Crystal & Space group & Case & Method & Remark & Result & expt. \\
\hline
In3Al2As4Sb & R3m & - & PET-OMat-S (machine-learned potential) & - & VRH shear modulus G 26.12 GPa; VRH-averaged elastic modulus E 66.73 GPa; C11 86.10 GPa; C12 31.51 GPa; C13 28.76 GPa; C33 99.99 GPa & - \\
GaInCdO$_4$ & Imma & $\mathrm{F_{O}}$ defect (next to 1 Cd, 1 Ga and 2 In), 1-in-16 replacement & DFT (PBE) & - & unit-cell parameter a 6.247 Å; b 6.573 Å; c 9.165 Å; average distance from the dopant site to its 4 nearest neighbors 2.343 Å; volume change per atom 1.850 % & - \\
W2CoNi & Pmmm & (110) surface, 4.3 Å film & AM05 & doubtful: it includes the strain energy of another functional's geometry & surface energy γ 3.06 J m⁻² & - \\
In & R-3m & neutral B interstitial, 27-atom cell & r2SCAN meta-GGA & - & density of states N(E) averaged over approximately E$_F$ ± 0.4 eV 0.405 states/eV per atom & - \\
ordered In$_{0.5}$Ga$_{0.5}$Sb (11$\bar{2}$0) surface & P3m1 & 4.5 Å slab & WC & - & calculated minimum direct energy gap 1.321 eV & bulk In0.5Ga0.5Sb (alloy, F-43m): band gap 0.34 eV \\
palladium (001) surface & - & 9.7 Å slab & DFT (PBE) & - & density of states N(E) averaged over approximately E$_F$ ± 0.2 eV 2.005 states/eV per atom & - \\
Bi$_4$PO$_4$Cl (010) surface & C2/m & 5.7 Å slab & vdW-DF-C09 & - & calculated energy band gap 0.00 eV & - \\
MgAlB4 & Immm & - & r2SCAN meta-GGA & - & unit-cell parameter a 3.040 Å; b 5.248 Å; c 6.660 Å & - \\
Co$_2$NiSiGe (11$\bar{2}$0) surface & P3m1 & 5.7 Å slab & rSCAN & - & density of states N(E) averaged over approximately E$_F$ ± 0.2 eV 0.872 states/eV per atom & - \\
RhCeAs (010) surface & Pnma & 6.5 Å slab & DFT-LDA & - & ⟨d$_{NN}$⟩ 2.477 Å; vertical distance between the film's topmost and bottommost nuclei 4.518 Å; smallest interatomic separation 2.370 Å & - \\
ordered Mg$_{0.5}$Zn$_{0.5}$O (110) surface & P4/mmm & 12.7 Å slab & DFT-LDA & - & valence band maximum below the vacuum level 4.86 eV & - \\
ordered Sn$_{0.5}$Ge$_{0.1}$Si$_{0.4}$ & Cm & - & DFT (PBEsol) & - & density of states N(E) averaged over approximately E$_F$ ± 0.4 eV 0.189 states/eV per atom & - \\
ordered GeS$_{0.5}$Se$_{0.5}$ & - & freestanding sheet & HSEsol & - & valence band maximum below the vacuum level 5.19 eV & - \\
TaTiO4 & Cmmm & (010) surface, 3.4 Å film & DFT (PBE) & - & electron affinity 5.26 eV & - \\
tetragonal chalcocite (copper(I) sulfide) & - & (001) slab, 5.2 Å slab & PET-OMAD-S (machine-learned potential) & - & surface energy γ 0.58 J m⁻² & - \\
Hf$_3$CN$_2$ & C2/m & neutral $\mathrm{V_{C}}$ defect, 30-atom host supercell & DFT (PBEsol) & - & density of states N(E) averaged over approximately E$_F$ ± 0.4 eV 0.268 states/eV per atom & - \\
Ba2Sn & Pnma & (010) surface, 5.5 Å film & DFT (PBEsol) & - & WF 2.11 eV & - \\
ordered Al$_{0.75}$Ga$_{0.25}$P & P$\bar{4}$3m & - & DFT (PBE) & doubtful: it includes the strain energy of another functional's geometry & alloy formation enthalpy from the F$\bar{4}$3m parent compounds AlP and GaP 1.736 meV per atom & - \\
Pb$_2$SnSi$_3$Ge$_6$ & P31m & neutral $\mathrm{Pb_{Si}}$ defect (next to 3 Ge and 1 Pb), 36-atom host supercell & r²SCAN+rVV10 & - & calculated energy gap between occupied and unoccupied states 0.000 eV & - \\
ZrHfGe$_2$O$_8$ & I$\bar{4}$ & - & revTPSS & - & calculated largest eigenvalue gap in the neighborhood of the Fermi level 4.185 eV; calculated energy gap between occupied and unoccupied states 4.185 eV & - \\
PdPtSi$_2$ (100) surface & Pmn2$_1$ & 5.3 Å slab & DFT (PBE) & - & WF 4.72 eV & - \\
Sn4Se7S & R3m & - & PET-OMAD-S (machine-learned potential) & - & E$_f$ -0.36 eV per atom & - \\
GeSi$_2$N$_4$ (010) surface & P2$_1$/m & 5.9 Å slab & HSE06 hybrid DFT & - & valence band maximum below the vacuum level 7.02 eV & - \\
ordered Sn$_{0.2}$Si$_{0.8}$C & P3m1 & neutral $\mathrm{V_{C}}$ defect (site 4 of 5), supercell size: 30 atoms, reference: pure elements & PW91 & doubtful: it includes the strain energy of another functional's geometry & formation enthalpy 3.56 eV & - \\